Calculated properties

compound & symmetry & system & method & result & measured \\
\hline
rhombohedral CoRh$_{3}$O$_{6}$ & R3m & - & DFT (r2SCAN) & crystallographic density D$_{x}$ 7.06 g cm⁻³; E$_{compound}$ − E$_{competing}$ phases 30 meV atom⁻¹; cohesive energy per atom 4.79 eV per atom; total DOS at the Fermi energy 0.25 per eV per atom & - \\
rhombohedral NiV$_{2}$Cl$_{6}$ & R-3 & - & r²SCAN+U & crystallographic density D$_{x}$ 3.09 g cm⁻³; E$_{compound}$ − E$_{competing}$ phases 3 meV atom⁻¹ & - \\
Heusler-type Mn$_{3}$Si & - & spin polarisation off & DFT (r2SCAN) & crystallographic density D$_{x}$ 7.61 g cm⁻³; cohesive energy per atom 3.51 eV per atom; total DOS at the Fermi energy 1.235 per eV per atom & Mn3Si (cubic, Fm-3m): density = 6.6 g/cm³ (theoretical density) \\
ZrFe2Si2 & I4/mmm & - & DFT (PBEsol) & crystallographic density D$_{x}$ 6.42 g cm⁻³; E$_{compound}$ − E$_{competing}$ phases 19 meV atom⁻¹; total DOS at the Fermi energy 0.72 per eV per atom & - \\